Formula; Space group; System; Method; Remark; Result
NiCu2Al3; -; film, in (10-10) orientation,, about 7 Å thick ({211} on the underlying cubic axes), with In for the outermost Al; PBEsol; -; density of states within about 0.2 eV of the Fermi level 0.381 states/eV per atom
diamond-cubic Ge; -; (001) facet, 13.0 Å film, hydrogen-capped; LDA; doubtful: it includes the strain energy of another functional's geometry; surface energy relative to the bulk and H2 molecules 0.371 J/m²
Hf2Ti3MoN6; Cm, No. 8; -; PBEsol; -; density of states within about 0.4 eV of the Fermi level 0.409 states/eV per atom
AuCoAs2; P-3m1, No. 164; neutral Au on the Co site, 36-atom cell, from the pure elements; PBE; -; formation energy 1.27 eV
Sc4AlInN6; Cmmm; (010) surface, 6.7 Å film; PET-MAD-S 1.6+D3(BJ) (machine-learned potential); -; surface energy 1.49 J/m²
BaHfZn2; P4/mmm, No. 123; -; PBEsol; -; "lattice constant a 3.428 Å; lattice constant c 7.684 Å"
Ba2TiNbO6; P4/mmm, No. 123; neutral missing O atom (next to 1 Nb and 1 Ti), 30-atom cell; PBEsol; -; "mean outward shift of the defect site's first shell of neighbours 0.053 Å; largest shift of a host atom 0.065 Å"
Cs2AgYCl6; I4/mmm, No. 139; Se replacing Cl, 1 in 18; PBEsol; -; substitution energy 2.87 eV